Simulation summary

| Formula | Symmetry | Method | Result |
|---|---|---|---|
| orthorhombic Ca2Ni(CN2)N | No. 47 | r2SCAN+rVV10 | plasma frequency anisotropy ωp,max/ωp,mid 4.0 |
| monoclinic LiAlSi2O6 | No. 4 | r²SCAN | magnetic moment per atom 0.00 Bohr magnetons per atom |
| hexagonal Y3Ru3SiAs2 | No. 189 | r²SCAN | energy relative to competing phases 49 meV per atom; N(EF) 0.21 per eV per atom |
| tetragonal Ti2Ag2Al | No. 139 | r2SCAN, from the optical spectrum | free-carrier plasma energy 3.56 eV |
| Cs2Rb3AgSb2 | R3m | HSE | calculated Eg 1.53 eV |
| GdF3 | P63/m | harmonic phonons (r2SCAN, with PBEsol's Born charges) | lowest zone-center optical phonon frequency from r2SCAN (imaginary modes shown as negative) 116 cm-1; r2SCAN wavenumber of the highest optical mode at Γ excluding the non-analytical term 460 cm-1; DFT (r2SCAN) frequency of the lowest-lying period-doubling lattice mode (imaginary taken as negative) 36 cm-1; frequency of the leading phonon instability in r²SCAN (negative, 0 if no mode is unstable) 0 cm-1; ω_max (r2SCAN) 462 cm-1; average phonon frequency (r2SCAN) 260 cm-1 |
| orthorhombic CuScCl4 | No. 63 | r2SCAN+D4 | calculated density 3.11 g/cc; energy relative to competing phases 56 meV per atom |
| Ba2Pt4Sb2S | P-3m1 | GGA-PBEsol | calculated density 10.36 g/cc; N(EF) 0.26 per eV per atom |